DFT results

| compound | symmetry | case | functional | remark | result |
|---|---|---|---|---|---|
| Zr2TiGa2 | No. 127 | - | HSE06 | - | density of states within about 0.2 eV of the Fermi energy 0.332 states/eV per atom; DOS spin polarization near EF 20.30 %; largest local magnetic moment (spin contribution) 1.306 Bohr magnetons |
| MoIr4Cu3Al4(100) surface | No. 5 | t_film = 4.1 Å | r2SCAN | - | density of states within about 0.2 eV of the Fermi energy 0.695 states/eV per atom |
| VMo2CrN4(11-20) surface | No. 187 | t_film = 4.1 Å | r2SCAN | doubtful | density of states within about 0.2 eV of the Fermi energy 0.580 states/eV per atom |
| Zr6C5(110) surface | No. 12 | t_film = 9.5 Å | LDA | - | density of states within about 0.2 eV of the Fermi energy 0.388 states/eV per atom |
| PdAg4Zn5 | No. 123 | - | mBEEF | - | density of states within about 0.2 eV of the Fermi energy 0.289 states/eV per atom |
| SrAu3Si2(100) surface | No. 12 | t_film = 14.6 Å | r2SCAN+D3(BJ)-ATM+SOC | doubtful | density of states within about 0.2 eV of the Fermi energy 0.262 states/eV per atom |
| Nb4Mo3Cr(110) surface | No. 123 | t_film = 11.2 Å | r2SCAN | - | density of states within about 0.2 eV of the Fermi energy 0.851 states/eV per atom |
| WRu4Al3(100) surface | No. 139 | t_film = 10.6 Å | PBEsol | - | density of states within about 0.2 eV of the Fermi energy 0.605 states/eV per atom |
| L10 PdCd(110) surface | - | t_film = 10.6 Å | r2SCAN+rVV10 | - | density of states within about 0.2 eV of the Fermi energy 0.329 states/eV per atom |
| Y2Pt6Si(110) surface | No. 12 | t_film = 9.5 Å | PBEsol | - | density of states within about 0.2 eV of the Fermi energy 0.494 states/eV per atom |
| ScIrGa2 | - | (110)-oriented slab, film thickness ~8 Å, plane indexed on the ordered lattice, Hf replacing the outermost Sc atoms | r2SCAN | - | density of states within about 0.2 eV of the Fermi energy 0.450 states/eV per atom |
| HfTa2Nb2C5 | No. 12 | - | MGGAC | - | density of states within about 0.2 eV of the Fermi energy 0.294 states/eV per atom |
| BaAg2GaGe | No. 129 | - | PBEsol+D3(BJ) | doubtful | density of states within about 0.2 eV of the Fermi energy 0.510 states/eV per atom |
| Mn2CoAl | No. 99 | - | PBEsol+SOC | - | density of states within about 0.2 eV of the Fermi energy 0.928 states/eV per atom; largest local magnetic moment (spin contribution) 2.833 Bohr magnetons; magnitude of the largest atomic orbital magnetic moment 0.039 Bohr magnetons |
| Pd2Zn5(100) surface | No. 127 | t_film = 8.7 Å | r2SCAN | - | density of states within about 0.2 eV of the Fermi energy 0.385 states/eV per atom |
| Ti3Se4 | C2/m | (110) surface, 16.6 Å film | HSE06 | - | density of states within about 0.2 eV of the Fermi energy 0.349 states/eV per atom |